Simulation summary

Compound	Space group	Functional	Remark	E_f [eV per atom]	experiment
V2Ru5Ir	Amm2	DFT-HSE06	-	-0.2	-
intermetallic ScZr₂Al₆	P6/mmm	AM05	doubtful: it includes the strain energy of another functional's geometry	-0.5	-
intermetallic TiHfGaAl	Pmmm	rMS-RPBEl	-	-0.4	-
CsMgAuSe2	Cmme	r2SCAN+SOC	-	-1.1	-
BiSb3S4Te2	Cm	r2SCAN+D3(BJ)	-	-0.3	-
Mg2V2O7	C2/m	DFT-r2SCAN	-	-2.8	Mg2V2O7 (phase not stated): formation enthalpy = -2834.5 kJ/mol (298 K)
Y2ScZn	P4mm	DFT-HSE06	-	-0.2	-
gold nickel phosphide (AuNiP)	P4/nmm	PET-OMat-S (machine-learned potential)	-	-0.1	-
magnesium gallium germanide (MgGa₂Ge)	P4/mmm	MS-B86bl	-	-0.1	-
titanium hafnium antimonide (Ti₂HfSb)	P4/mmm	DFT (LDA)	-	-0.4	-
cadmium mercury telluride (Cd₅HgTe₆)	P3m1	DFT-r2SCAN	-	-0.5	-
Al₅AsN₂P₂	Imm2	DFT-PBEsol	-	-0.7	-
platinum germanide (PtGe₂)	Pnnm	DFT (LDA)	-	-0.4	-
intermetallic CrIr₅	Cmmm	DFT-PBEsol	-	-0.1	-
intermetallic Ca₂AuPd	P4/mmm	DFT-r2SCAN	-	-0.7	-
intermetallic MgPt₆Cu	Fm3̄m	PET-OMAD-S (machine-learned potential)	-	-0.3	-
MnO₆SeSr₂	I4/m	DFT-HSE06	not the ground state	-1.8	-
intermetallic YPdAg₄	F4̄3m	MACE-MPA-0 (machine-learned potential)	-	-0.2	-
AlIn₄N₃P₂	Imm2	PET-MAD-S 1.6 (machine-learned potential)	-	-0.2	-
Br₃ClSr₂	P4̄m2	DFT-r2SCAN	-	-2.6	-
intermetallic Zr₂TiAu	P4/mmm	PET-OMat-S (machine-learned potential)	-	-0.3	-
intermetallic Zr₂AgAuZn₂	P6̄m2	r2SCAN+rVV10	doubtful: it includes the strain energy of another functional's geometry	-0.4	-
intermetallic Hf₆NbCr₂In₃	Cmmm	MACE-MPA-0 (machine-learned potential)	-	-0.1	-
rhodium zinc silicide (Rh₂ZnSi)	P4/mmm	DFT (LDA)	-	-0.7	-
intermetallic ScAlSn	I4/mmm	rVV10	doubtful: it includes the strain energy of another functional's geometry	-0.4	-
AgBS₂	I4̄2d	DFT-r2SCAN	-	-0.3	-
CaF2	Fm-3m	RPA@r2SCAN	-	-4.2	formation enthalpy = -1228 kJ/mol, or -4.2425 eV/atom (fluorite, 298.15 K)
intermetallic Ti₃Ir₂NiAl₃	P6̄2m	DFT-HSE06	-	-0.9	-
Ca₃K₂Rb₂Sb₄Sr	Fmm2	PET-OMat-S (machine-learned potential)	-	-0.8	-
magnesium silver aluminum sulfide (Mg₂AgAlS₄)	I4̄2m	DFT-PBEsol	-	-1.1	-
intermetallic Sc₆PdAuIn₄	I4/mmm	DFT-HSE06	-	-0.7	-
beryllium zinc selenide (BeZnSe₂)	Pmn2₁	PET-OMAD-S (machine-learned potential)	-	-0.7	-